Calculated properties

| Compound | Symmetry | System | Functional | Remark | Ballistic conductance per width [G₀/nm] | Ballistic conductance per cross-sectional area [×10¹⁵ S/m²] | Ratio to the bulk's ballistic conductance per area | Ratio to the bulk's conductivity (at the same constant relaxation time) | Ratio to the clean film's ballistic conductance (along the same crystal direction) |
|---|---|---|---|---|---|---|---|---|---|
| CoSi₂ | #225 | freestanding (111) thin film (t = 3.07 nm), 30-atomic-layer slab, both surfaces Si-terminated, unrelaxed spacing of 0.77 Å to the subsurface Co layer, ordered F adlayer (8.2 atoms/nm²) on the top surface, T = 300 K, transport along [12̄1] | RPBE on rescaled r2SCAN geometries | not checked against measurements | 27.3 | 0.681 | 0.854 | 0.704 | 0.922 |